Formula & Symmetry & Case & Functional & Remark & E$_{pl}$ of the lowest plasmon mode (best-conducting or average polarization) [eV] \\
\hline
Y$_{2}$PtAg & Fm$\bar{3}$m, cubic & wavelength: 633, thickness: 10 & PBEsol, for the best-conducting or the mean polarisation & - & 11.06 \\
ThCuSi & P63/mmc & - & r2SCAN, for the best-conducting or the mean polarisation & above a zero of ε1 at 0.65 eV that is too damped to count & 14.78 \\
Th$_{3}$Ru & I$\bar{4}$2m, tetragonal & - & r2SCAN, for the best-conducting or the mean polarisation & - & 12.99 \\
K$_{2}$Ga$_{6}$Ge & P6/m, hexagonal & wavelength: 633, thickness: 10 & PBE, for the best-conducting or the mean polarisation & - & 9.57 \\
Ba5Au4Te3 & P-3m1 & - & r2SCAN+rVV10, for the best-conducting or the mean polarisation & - & 0.96 \\
SrPt$_{2}$Al$_{2}$ & P4/nmm, tetragonal & - & r2SCAN+rVV10, for the best-conducting or the mean polarisation & above a zero of ε1 at 4.90 eV that is too damped to count & 12.17 \\
Li$_{2}$Y$_{2}$S$_{3}$ & R$\bar{3}$m, rhombohedral & - & r2SCAN+rVV10, for the best-conducting or the mean polarisation & - & 2.80 \\
CuAs2 & Pa-3 & - & r2SCAN, for the best-conducting or the mean polarisation & - & 19.69 \\
Lu$_{4}$Pt$_{3}$ & P4/mmm, tetragonal & - & r2SCAN, for the best-conducting or the mean polarisation & - & 12.05 \\
YZn$_{2}$Ge$_{2}$ & I4/mmm, tetragonal & - & r2SCAN, for the best-conducting or the mean polarisation & - & 14.85 \\
Cu3S8 & R-3 & - & r2SCAN, for the best-conducting or the mean polarisation & - & 2.07 \\
NaTcO$_{3}$ & Pm$\bar{3}$m, cubic & - & r2SCAN, for the best-conducting or the mean polarisation & - & 2.40 \\
Lu$_{3}$Ir$_{2}$Ge$_{3}$ & Cmcm, orthorhombic & - & r2SCAN, for the best-conducting or the mean polarisation & above a zero of ε1 at 1.50 eV that is too damped to count & 17.51 \\
MgCuGe & F-43m & - & r2SCAN, for the best-conducting or the mean polarisation & - & 2.28 \\
Lu$_{5}$SbTe$_{4}$ & R$\bar{3}$m, rhombohedral & - & r2SCAN, for the best-conducting or the mean polarisation & above a zero of ε1 at 1.89 eV that is too damped to count & 16.92 \\
BaMg2SnGe & P4/nmm & wavelength: 633, thickness: 10 & r2SCAN+rVV10, for the best-conducting or the mean polarisation & above a zero of ε1 at 1.38 eV that is too damped to count & 11.82 \\
Ba$_{2}$ThS$_{3}$ & P$\bar{3}$m1, trigonal & wavelength: 633, thickness: 200 & PBEsol, for the best-conducting or the mean polarisation & - & 1.71 \\
YNiRh$_{2}$Si$_{2}$ & Imma, orthorhombic & - & r2SCAN+rVV10, for the best-conducting or the mean polarisation & - & 19.07 \\
BaNi2Te2 & I4/mmm & - & r2SCAN, for the best-conducting or the mean polarisation & - & 1.24 \\
TiReRuGa & F-43m & - & r2SCAN, for the best-conducting or the mean polarisation & - & 10.23 \\
LuZr$_{3}$S$_{6}$ & C2/m, monoclinic & - & r2SCAN, for the best-conducting or the mean polarisation & above a zero of ε1 at 1.88 eV that is too damped to count & 19.83 \\
full-Heusler ScAu$_{2}$Al & - & - & r2SCAN, for the best-conducting or the mean polarisation & above a zero of ε1 at 2.76 eV that is too damped to count & 12.67 \\
MgAgAl & Imma, orthorhombic & - & r2SCAN, for the best-conducting or the mean polarisation & - & 11.81 \\
PbIn$_{2}$Zr$_{2}$O$_{4}$ & P$\bar{3}$m1, trigonal & wavelength: 633, thickness: 10 & PBEsol, for the best-conducting or the mean polarisation & - & 4.25 \\